orthorhombic Ra$_{2}$SrF$_{6}$ (radium strontium fluoride) (#71) by HSE06 (remark: without LO-TO splitting) -> highest-frequency Γ mode without LO–TO splitting 305 cm⁻¹
cubic La$_{3}$Ge (lanthanum germanide) (#221) by r²SCAN -> atomic volume 29.2 Å³/atom